{"compound": "α-Al2O3", "system": "interstitial oxygen adjacent to a gallium dopant on an aluminum site, charge -1, spin 1/2, about C1 symmetry, nucleus: O with 4 Al at 1.83 to 1.99 Å, 2.18 Å from the atom with the most spin", "method": "hybrid DFT (HSE06)", "remark": "this charge is never the stable one", "isotropic ¹⁷O hyperfine constant A_iso [MHz]": -27.1, "A_dip(¹⁷O) (A∥ = A_iso + 2A_dip) [MHz]": -7.02, "quadrupolar coupling constant χ of oxygen-17 [MHz]": 2.10, "EFG asymmetry parameter η": 0.72, "site spin magnetisation (Voronoi-cell integration) [electrons]": 0.038, "s-orbital spin population in the atom's PAW sphere [electrons]": 0.003}